r²SCAN run on cubic CCaRh₃ [Pm3̄m], (1 1 0) surface plane finished: electron work function = 3.78 eV
r²SCAN run on L12 Fe₃Ni [Pm3̄m], (1 1 1) surface plane finished: electron work function = 4.91 eV
r²SCAN run on orthorhombic AuTc₅Zr₆ [Immm], (1 2 3) surface plane finished: electron work function = 4.20 eV
r²SCAN run on L12 YAl3 [Pm-3m], (221) surface finished: electron work function = 3.83 eV
r²SCAN run on tetragonal Al₆CuLa [P4/mmm], (1 0 2) surface plane finished: electron work function = 4.21 eV
r²SCAN run on HfGa2-type Al₂Ti, (1 1 8) surface plane finished: electron work function = 4.34 eV
r²SCAN+rVV10 run on tetragonal Pb₂RbSn₂ [I4/mmm], (1 1 4) surface plane finished: electron work function = 3.51 eV
r²SCAN run on CuAgZn2 [P4/mmm], (103) surface finished: electron work function = 4.46 eV
r²SCAN run on rhombohedral Ag₆F₁₂V [R3̄], (0001) surface plane finished: electron work function = 6.34 eV
r²SCAN run on V5P2N [Pbam], (201) surface finished: electron work function = 4.29 eV
r²SCAN+rVV10 run on monoclinic AsNiTa₂ [P2₁/m], (0 0 1) surface plane, without spin polarization finished: electron work function = 3.58 eV
r²SCAN run on tetragonal Er₂Ni₂Sn [P4/mbm], (2 1 1) surface plane, without spin polarization finished: electron work function = 3.72 eV
GGA-PBEsol run on Ti3ZnO [Pm-3m], (110) surface finished: electron work function = 3.07 eV
r²SCAN run on α-TiO [C2/m], (101) surface finished: electron work function = 2.73 eV; vs expt.: TiO (phase not stated): work function = 4.7 eV (photoemission spectroscopy)
r²SCAN run on Pd3Au2H [Imm2], (010) surface finished: electron work function = 5.29 eV
r²SCAN run on hexagonal C₂CrSc [P6₃/mmc], (101̄2) surface plane finished: electron work function = 3.58 eV